{"compound": "tetragonal Ti5Nb4Al", "space_group": "No. 123", "method": "DFT (LDA)", "D(E) averaged from about 0.2 eV below to about 0.2 eV above EF [states/eV per atom]": 1.686}